First-principles data

With DFT-r2SCAN, we obtain for an O atom (bonded to 2 Ga and 1 Zn; 2.64 Å from the defect) at an O vacancy (charge 0; the missing O was bonded to 2 Ga and 1 Zn; nearest metals Zn at 1.5 Å, Ga at 1.6 Å, Ga at 1.8 Å, Ga at 3.1 Å and Ga at 3.3 Å) in non-crystalline Ga-Zn oxide of metal composition Ga:Zn = 2:1 (remark: such values missed their lab check; a learned potential made the glass) a ¹⁷O quadrupole coupling constant (C_Q) of -5.66 MHz and an electric field gradient asymmetry parameter of 0.62.

Calculations on an O atom (bonded to 2 Ga and 2 Zn; 2.92 Å from the defect) at interstitial H (charge +1; as a hydroxyl; nearest metals Zn at 2.3 Å, Ga at 2.6 Å, Ga at 2.6 Å, Zn at 2.6 Å and Zn at 2.7 Å) in non-crystalline Ga-Zn oxide of metal composition Ga:Zn = 1:1 with HSE06 on r2SCAN geometries (remark: such values missed their lab check; a learned potential made the glass) yield a ¹⁷O quadrupole coupling constant (C_Q) of 3.38 MHz.

With HSE06 on r2SCAN geometries, we obtain for an O atom (bonded to 2 In and 1 Ga; 3.37 Å from the defect) at interstitial H (charge -1; as a hydroxyl; nearest metals Ga at 2.3 Å, Ga at 2.5 Å, Ga at 2.5 Å, Ga at 2.6 Å and In at 3.0 Å) in non-crystalline In-Ga oxide of metal composition In:Ga = 1:2 (remark: such values missed their lab check; a learned potential made the glass; metals trap two of the electrons, and in HSE06 such forms are almost never as stable as charge +1; includes a lasting rearrangement of the glass) a ¹⁷O quadrupole coupling constant (C_Q) of -2.55 MHz.

Calculations on an O atom (bonded to 2 In and 1 Ga at 1.84 to 2.16 Å) in amorphous In-Ga-Zn-O (In:Ga:Zn = 2:3:1) (sample 8, generated by quenching, no defect introduced) with HSE06 on r2SCAN geometries (remark: such values missed their lab check; a learned potential made the glass) yield a ¹⁷O quadrupole coupling constant (C_Q) of 4.85 MHz.